Simulation summary

At the HSE level, Ca2LuAgSe4 [Cmmm] shows a calculated bandgap of 2.73 eV. At the r²SCAN level, AgNO3·H2O [C2] shows a ΔH_f of -0.56 eV atom⁻¹. According to r²SCAN, for the best-conducting or the mean polarisation, Sb3 Y1 [No. 221] has a ħω_p of the lowest plasmon (most conductive polarisation or polarisation average) of 15.24 eV. At the GGA-PBEsol level, Nb12AlGe2Sb [Fm-3] shows a magnetization M of 0.00 μB per atom. According to r²SCAN, Ac1 Co1 N3 [No. 12] has a volume of 16.8 Å^3/atom. At the r²SCAN+rVV10 level, Na2LiAgTe2 [Ibam] shows a crystal density of 4.00 g cm⁻³, a decomposition energy ΔE_d (compound minus competing phases) of 88 meV per atom and a cohesive energy E_c of 2.82 eV atom⁻¹. At the r²SCAN+rVV10 level, NaCl-type YbAs shows a crystal density of 8.68 g cm⁻³, a decomposition energy ΔE_d (compound minus competing phases) of -52 meV per atom, a cohesive energy E_c of 4.08 eV atom⁻¹ and a N(E_F) of 2.27 per eV per atom. When it is measured, the density is 8520 kg/m³ (NaCl structure, single crystal, X-ray lattice constants). According to HSE, HgAl2O4 [Fd-3m] has a calculated bandgap of 2.92 eV. At the r²SCAN level, Pd1 S2 Ti1 [No. 156] shows an optical dielectric constant of 35.70. According to r²SCAN+D4, Br1 La1 O1 [No. 129] has a magnetization M of 0.00 μB per atom. At the r²SCAN+rVV10 level, Ag2 I4 Zn1 [No. 82] shows a ΔH_f of -0.44 eV atom⁻¹. At the DFT-LDA level, HCl [Cmc21] shows a TDDFT absorption depth at 30.4 nm of 353.4 nm, a TDDFT absorption depth at 58.4 nm of 12.8 nm, a 30.4 nm reflectivity calculated with time-dependent DFT of 0.23 %, a 58.4 nm reflectivity calculated with time-dependent DFT of 6.0 % and an optical penetration depth at 30.4 nm divided by that at 58.4 nm of 27.6.